Simulation summary

With PBEsol, we obtain for Hf substituting for Ta (4-fold site) in Ta<sub>5</sub>B<sub>2</sub>P [Fmmm] (1 of 20 replaced) a near-Fermi-level density of states (DOS, window half-width ≈ 0.4 eV) of 0.222 states/eV per atom. With r2SCAN+D3(BJ), we obtain for Cd<sub>2</sub>I<sub>3</sub>Br [Pm] (remark: doubtful) a CBM effective mass of 0.52 mₑ. With rSCAN, we obtain for 1T-PtS<sub>2</sub> a computed widest gap in the density of states around E<sub>F</sub> of 0.825 eV and a computed E<sub>LUMO</sub> − E<sub>HOMO</sub> of 0.825 eV. When it is measured, the band gap is 0.95 eV. Calculations on La4Cu6ZnCdSn8 [I-42m] with r2SCAN yield a ΔH<sub>f</sub> of -0.50 eV per atom. With HSE06, we obtain for neutral interstitial Cd in Cd<sub>4</sub>HgZnS<sub>6</sub> [P3m1] (36-atom cell, μ<sub>i</sub> = μ<sub>i</sub>(pure element)) (remark: doubtful: it includes the strain energy of another functional's geometry) a defect formation enthalpy ΔH<sub>f</sub> of 1.86 eV. With PBEsol, we obtain for Zn3PbSe4 [Pm-3m] a ΔH<sub>f</sub> of -0.32 eV per atom. Calculations on the (100) surface of Ti3GaAl2 [C2/m] (4.2 Å film) with PBEsol yield a surface formation energy of 2.30 J/m^2. With r2SCAN, we obtain for the (110) surface of Ti2WCu [P4/mmm] (4.5 Å film) a WF of 4.21 eV. With HSEsol, we obtain for InAlBP<sub>3</sub> [Imm2] a computed E<sub>gap</sub> of 1.14 eV. With BEEF-vdW, we obtain for stannite Cu<sub>2</sub>FeSnS<sub>4</sub> (remark: not the ground state) a highest spin magnetic moment among all atomic sites of 3.173 μ_B. Calculations on a neutral Sn-on-Au antisite (site 2 of 3) in Y6Au5Sn [Cmmm] (36-atom cell) with HSE06 yield a near-Fermi-level density of states (DOS, window half-width ≈ 0.4 eV) of 0.497 states/eV per atom. With LDA, we obtain for HgCoS<sub>2</sub> [R-3m] a computed E<sub>gap</sub> of 0.00 eV. Calculations on Si<sub>5</sub>C [P-6m2] with PBEsol yield a near-Fermi-level density of states (DOS, window half-width ≈ 0.4 eV) of 0.154 states/eV per atom. With PBEsol, we obtain for SnHgS<sub>2</sub> [P-3m1] an average volume per atom of 25.1 Å³ per atom. With optPBE-vdW, we obtain for Al substituting for Si (site 2 of 3) in β′-Mg<sub>9</sub>Si<sub>5</sub> (1 of 10 replaced) a substitution energy of 0.54 eV. Calculations on Tl substituting for In (site 1 of 2) in monoclinic InVO<sub>4</sub> [C2/m] (1 of 4 replaced) with PBEsol yield a computed widest gap in the density of states around E<sub>F</sub> of 2.559 eV and a computed E<sub>LUMO</sub> − E<sub>HOMO</sub> of 2.559 eV. With HSE06, we obtain for the (1 1 1) EuPd<sub>3</sub> surface [Pm-3m] (7.1 Å thick) a magnetization M of 1.72 μB per atom. Calculations on In substituting for Mg in Mg2Ni3As [P63/mmc] (1 in 12) with PET-MAD-S 1.6 (machine-learned potential) yield a substitution energy of 0.49 eV. Calculations on Al substituting for Ge (site 7 of 7) in Pt<sub>5</sub>Ni<sub>3</sub>Ge<sub>7</sub>Si [Pm] (1 of 21 replaced) with optB88-vdW yield a near-Fermi-level density of states (DOS, window half-width ≈ 0.4 eV) of 0.308 states/eV per atom. With SCAN+rVV10, we obtain for a neutral Ir vacancy defect (Vac_{Ir}) in Mo5RuIrAl [Pmm2] (cell size N_atoms = 32) a near-Fermi-level density of states (DOS, window half-width ≈ 0.4 eV) of 0.700 states/eV per atom. With HSE06, we obtain for a neutral Al-on-Ru antisite in RuNi<sub>2</sub>Al<sub>3</sub> [P-3m1] (36-atom cell, μ<sub>i</sub> = μ<sub>i</sub>(pure element)) (remark: doubtful: it includes the strain energy of another functional's geometry) a defect formation enthalpy ΔH<sub>f</sub> of 1.69 eV. With PBEsol, we obtain for the (100) surface of SnSi4C2Ge3 [Imm2] (7.0 Å film) a computed E<sub>gap</sub> of 0.28 eV. With r2SCAN-L, we obtain for a neutral Fe-on-Ga antisite (next to 4 Fe and 8 Rh) in FeRh<sub>4</sub>AuGa<sub>2</sub> [P4/mmm] (32-atom cell, μ<sub>i</sub> = μ<sub>i</sub>(pure element)) (remark: doubtful: it includes the strain energy of another functional's geometry) a defect formation enthalpy ΔH<sub>f</sub> of 1.39 eV. With r2SCAN, we obtain for the (1 1 0) CrRu<sub>5</sub>Al<sub>4</sub> surface [P4/mmm] (8.4 Å thick) an avg. NN distance r<sub>NN</sub> of 2.546 angstrom, a slab thickness d between the centres of the outermost atoms of 6.362 angstrom and a minimum interatomic distance of 2.501 angstrom.